crystal, case, theory, remark, Q_Bader of N (ground state) [e], Bader charge of N with the core hole (hole charge included) [e]
(0001) surface of β-Si₃N₄ with NH₂ and NH coverages of 6.0 and 6.0 nm⁻², "surface N atom (bonded to H and Si, and to Si of the adsorbate; 0.1 Å below the adsorbate-free surface's top heavy atom) beside the adsorbed product of the step N-H* + N-SiH(NMe2)2* → (N)2SiH(NMe2)* + HNMe2 (earlier: SiH(NMe2)3 binds at N-H and loses NMe2 as HNMe2), adsorption density 0.67 nm⁻²", r2SCAN on r2SCAN+rVV10 geometries, the product may have lower forms, -1.99, -1.58